Task: estimate the DFT (r2SCAN) result for Ag5 F1 H4 in R-3m.
Answer: ΔHf 0.00 eV per atom